DFT results

When InGaAlSb3 (P3m1) is calculated with GGA-PBE, the formation energy is -0.14 eV per atom.